Computed values

scandium bismuth arsenide Sc3Bi2As [No. 70] by r²SCAN+rVV10 => EFG V_zz (As) 0.95 ×10²¹ V/m², electric field gradient asymmetry η at the arsenic nucleus 0.61, magnitude of C_Q(As) 7.15 MHz, highest-frequency As NQR line 3.79 MHz